Compound & Symmetry & Method & Result \\
\hline
Ti3MnCu2Al3 & P-62m & DFT (r2SCAN) & mean Bader charge (Ti) 1.11 e; mean Bader charge (Mn) -1.88 e; mean Bader charge (Cu) -1.45 e; mean Bader charge (Al) 0.49 e \\
Mo2TeS3 & P3m1 & r2SCAN+rVV10 & mean Bader charge (Mo) 1.15 e; mean Bader charge (Te) -0.25 e; mean Bader charge (S) -0.68 e \\
Zr3Mo4 & I4/mmm & DFT (r2SCAN) & mean Bader charge (Zr) 0.80 e; mean Bader charge (Mo) -0.59 e \\
CdHf(BO3)2 & R-3 & DFT (r2SCAN) & mean Bader charge (Cd) 1.42 e; mean Bader charge (Hf) 2.80 e; mean Bader charge (B) 2.42 e; mean Bader charge (O) -1.51 e \\
C14H12ClCuN2O4 & C2/c & r2SCAN+rVV10 & mean Bader charge (N) -1.31 e; mean Bader charge (H) 0.11 e; mean Bader charge (Cu) 0.68 e; mean Bader charge (C) 0.44 e; mean Bader charge (O) -1.18 e; mean Bader charge (Cl) -0.73 e \\
SnP2 & Cmmm & DFT (r2SCAN) & mean Bader charge (Sn) 0.58 e; mean Bader charge (P) -0.29 e \\
YBi2WO8 & Cmmm & DFT (r2SCAN) & mean Bader charge (Y) 2.29 e; mean Bader charge (Bi) 2.14 e; mean Bader charge (W) 3.13 e; mean Bader charge (O) -1.21 e \\
Cu8GeSe6 & Cc & DFT (r2SCAN) & mean Bader charge (Cu) 0.35 e; mean Bader charge (Ge) 0.99 e; mean Bader charge (Se) -0.64 e \\
BaPt6Al12 & R-3m & DFT (r2SCAN) & mean Bader charge (Ba) 1.15 e; mean Bader charge (Pt) -3.63 e; mean Bader charge (Al) 1.72 e \\
WCo5Al4 & P4/mmm & DFT (r2SCAN) & mean Bader charge (W) 0.42 e; mean Bader charge (Co) -1.69 e; mean Bader charge (Al) 2.00 e \\
Cs3LaY2S6 & C2/m & r2SCAN+rVV10 & mean Bader charge (Cs) 0.79 e; mean Bader charge (La) 1.92 e; mean Bader charge (Y) 2.04 e; mean Bader charge (S) -1.39 e \\
Sc2IrPt & Fm-3m & DFT (r2SCAN) & mean Bader charge (Sc) 1.66 e; mean Bader charge (Ir) -1.72 e; mean Bader charge (Pt) -1.60 e \\
NiAu2 & I4/mmm & DFT (r2SCAN) & mean Bader charge (Ni) 0.42 e; mean Bader charge (Au) -0.21 e \\
Mg5Pt & P-62m & DFT (r2SCAN) & mean Bader charge (Mg) 1.35 e; mean Bader charge (Pt) -4.62 e \\
Rb2RuO4 (rubidium ruthenate(VI)) & Pnma & DFT (r2SCAN) & mean Bader charge (Rb) 0.88 e; mean Bader charge (Ru) 2.04 e; mean Bader charge (O) -0.95 e \\
Y8GeSb5 & I-4 & r2SCAN+rVV10 & mean Bader charge (Y) 1.51 e; mean Bader charge (Ge) -2.24 e; mean Bader charge (Sb) -1.96 e \\
RbTa(PO4)2 & C2/m & DFT (r2SCAN) & mean Bader charge (Rb) 0.92 e; mean Bader charge (Ta) 3.16 e; mean Bader charge (P) 3.89 e; mean Bader charge (O) -1.48 e \\
BaSr5Au3 & P2/m & DFT (r2SCAN) & mean Bader charge (Ba) 1.04 e; mean Bader charge (Sr) 1.13 e; mean Bader charge (Au) -2.23 e \\
RbNb4Cl11 & Pmma & DFT (r2SCAN) & mean Bader charge (Rb) 0.90 e; mean Bader charge (Nb) 1.54 e; mean Bader charge (Cl) -0.64 e \\
Pd2PtBi4 & C2/m & r2SCAN+rVV10 & mean Bader charge (Pd) -0.47 e; mean Bader charge (Pt) -0.79 e; mean Bader charge (Bi) 0.43 e \\
K3VF6 & C2/m & r2SCAN+U & mean Bader charge (K) 0.90 e; mean Bader charge (V) 2.11 e; mean Bader charge (F) -0.80 e \\
ZrSnO4 & Cmmm & DFT (r2SCAN) & mean Bader charge (Zr) 2.72 e; mean Bader charge (Sn) 2.61 e; mean Bader charge (O) -1.33 e \\
Sr8AgBi5 & I-4 & r2SCAN+rVV10 & mean Bader charge (Sr) 1.36 e; mean Bader charge (Ag) -1.02 e; mean Bader charge (Bi) -1.97 e \\
Fe2AlO2(BO3) & Pbam & r2SCAN+U & mean Bader charge (Fe) 1.46 e; mean Bader charge (Al) 2.59 e; mean Bader charge (B) 2.41 e; mean Bader charge (O) -1.58 e \\
NaPbFeO4 & Pmc21 & r2SCAN+U & mean Bader charge (Na) 0.88 e; mean Bader charge (Pb) 2.08 e; mean Bader charge (Fe) 1.92 e; mean Bader charge (O) -1.22 e \\
Cs2NpBr6 & Fm-3m & r2SCAN+U & mean Bader charge (Cs) 0.88 e; mean Bader charge (Np) 2.15 e; mean Bader charge (Br) -0.65 e \\
KCuPaS3 & Cmcm & DFT (r2SCAN) & mean Bader charge (K) 0.84 e; mean Bader charge (Cu) 0.43 e; mean Bader charge (Pa) 2.19 e; mean Bader charge (S) -1.16 e \\
PdZnInGa & Cm & DFT (r2SCAN) & mean Bader charge (Pd) -0.71 e; mean Bader charge (Zn) 0.13 e; mean Bader charge (In) 0.41 e; mean Bader charge (Ga) 0.17 e \\
WI2Cl2 & Cmmm & r2SCAN+U+rVV10 & mean Bader charge (W) 1.69 e; mean Bader charge (I) -0.27 e; mean Bader charge (Cl) -0.58 e \\
Cs6CrAs4 & P63mc & r2SCAN+rVV10 & mean Bader charge (Cs) 0.69 e; mean Bader charge (Cr) 0.86 e; mean Bader charge (As) -1.25 e \\
ZnIn5Ga & C2/c & DFT (r2SCAN) & mean Bader charge (Zn) -0.06 e; mean Bader charge (In) 0.04 e; mean Bader charge (Ga) -0.14 e \\
BaMgPdSn2 & I-4m2 & DFT (r2SCAN) & mean Bader charge (Ba) 1.25 e; mean Bader charge (Mg) 1.49 e; mean Bader charge (Pd) -0.84 e; mean Bader charge (Sn) -0.95 e \\